Calculations on V6WMo2 (Fmmm, no. 69) with r2SCAN meta-GGA yield an average Bader charge of V of 0.27 e, an average Bader charge of W of -0.61 e and an average Bader charge of Mo of -0.51 e.

Calculations on Sc2Mn12P7 (P-6) with r2SCAN meta-GGA yield an average Bader charge of Sc of 1.60 e, an average Bader charge of Mn of 0.53 e and an average Bader charge of P of -1.37 e.

Calculations on Ba6In2NF (Fm-3m, no. 225) with r2SCAN+rVV10 yield an average Bader charge of Ba of 1.11 e, an average Bader charge of In of -1.94 e, an average Bader charge of N of -1.86 e and an average Bader charge of F of -0.91 e.

Calculations on Y3Ir3Si (C2/m, no. 12) with r2SCAN meta-GGA yield an average Bader charge of Y of 1.69 e, an average Bader charge of Ir of -1.97 e and an average Bader charge of Si of 0.81 e.

With r2SCAN meta-GGA, we obtain for SrPd2Zn3 (Cmcm, no. 63) an average Bader charge of Sr of 1.39 e, an average Bader charge of Pd of -0.77 e and an average Bader charge of Zn of 0.05 e.

With r2SCAN meta-GGA, we obtain for Sc3CrMn8 (P1, no. 1) an average Bader charge of Sc of 1.45 e, an average Bader charge of Cr of 0.17 e and an average Bader charge of Mn of -0.56 e.

With r2SCAN+rVV10, we obtain for C28H38Cl2Cu2N2P2PtS2 (P-1) an average Bader charge of S of 0.10 e and an average Bader charge of Cl of -0.66 e.

With r2SCAN+U, we obtain for LiCoPO4 (Pnma) an average Bader charge of Li of 0.91 e, an average Bader charge of Co of 1.48 e, an average Bader charge of P of 3.86 e and an average Bader charge of O of -1.56 e.

Calculations on TiNbCu2Ge4 (P4mm, no. 99) with r2SCAN meta-GGA yield an average Bader charge of Ti of 1.34 e, an average Bader charge of Nb of 1.08 e, an average Bader charge of Cu of -0.12 e and an average Bader charge of Ge of -0.54 e.

Calculations on Ag2GaAl6 (Immm, no. 71) with r2SCAN meta-GGA yield an average Bader charge of Ag of -0.85 e, an average Bader charge of Ga of -0.45 e and an average Bader charge of Al of 0.36 e.

Calculations on La2IrPd3In2 (P3m1) with r2SCAN meta-GGA yield an average Bader charge of La of 1.54 e, an average Bader charge of Ir of -1.33 e, an average Bader charge of Pd of -0.81 e and an average Bader charge of In of 0.35 e.

With r2SCAN+rVV10, we obtain for RbPaOS2 (P21/m, no. 11) an average Bader charge of Rb of 0.85 e, an average Bader charge of Pa of 2.55 e, an average Bader charge of O of -1.12 e and an average Bader charge of S of -1.14 e.

Calculations on Na5Gd4Si4O16F (I-4, no. 82) with r2SCAN meta-GGA yield an average Bader charge of Na of 0.89 e, an average Bader charge of Gd of 2.22 e, an average Bader charge of Si of 3.30 e, an average Bader charge of O of -1.61 e and an average Bader charge of F of -0.84 e.

Calculations on HgIn2PaI6 (R3, no. 146) with r2SCAN+rVV10 yield an average Bader charge of Hg of -0.02 e, an average Bader charge of In of 0.66 e, an average Bader charge of Pa of 2.08 e and an average Bader charge of I of -0.56 e.

Calculations on Y2Co2Al (Immm, no. 71) with r2SCAN meta-GGA yield an average Bader charge of Y of 1.51 e, an average Bader charge of Co of -1.62 e and an average Bader charge of Al of 0.23 e.

With r2SCAN meta-GGA, we obtain for BaAg3Sn (I4mm, no. 107) an average Bader charge of Ba of 1.32 e, an average Bader charge of Ag of -0.38 e and an average Bader charge of Sn of -0.20 e.

With r2SCAN meta-GGA, we obtain for SrAu2F8 (I-4) an average Bader charge of Sr of 1.78 e, an average Bader charge of Au of 1.56 e and an average Bader charge of F of -0.61 e.

Calculations on Ag2BiAlSe4 (Pmn21, no. 31) with r2SCAN+rVV10 yield an average Bader charge of Ag of 0.33 e, an average Bader charge of Bi of 1.13 e, an average Bader charge of Al of 2.22 e and an average Bader charge of Se of -1.00 e.

With r2SCAN meta-GGA, we obtain for BaSrCaWO6 (P222, no. 16) an average Bader charge of Ba of 1.59 e, an average Bader charge of Sr of 1.65 e, an average Bader charge of Ca of 1.57 e, an average Bader charge of W of 3.14 e and an average Bader charge of O of -1.33 e.

With r2SCAN meta-GGA, we obtain for VPdAsO (P4/nmm, no. 129) an average Bader charge of V of 1.65 e, an average Bader charge of Pd of -0.09 e, an average Bader charge of As of -0.31 e and an average Bader charge of O of -1.25 e.

Calculations on RbMg2Cl5 (Cmcm) with r2SCAN+rVV10 yield an average Bader charge of Rb of 0.86 e, an average Bader charge of Mg of 1.74 e and an average Bader charge of Cl of -0.87 e.

Calculations on Rb3InBi2 (Ibam) with r2SCAN+rVV10 yield an average Bader charge of Rb of 0.72 e, an average Bader charge of In of 0.28 e and an average Bader charge of Bi of -1.22 e.

With r2SCAN+rVV10, we obtain for C2H7N7 (Pnma, no. 62) an average Bader charge of C of 0.66 e, an average Bader charge of H of 0.32 e and an average Bader charge of N of -0.51 e.

Calculations on PbFeZr(PO4)3 (R3c, no. 161) with r2SCAN+U yield an average Bader charge of Pb of 1.53 e, an average Bader charge of Fe of 2.08 e, an average Bader charge of Zr of 2.82 e, an average Bader charge of P of 3.90 e and an average Bader charge of O of -1.51 e.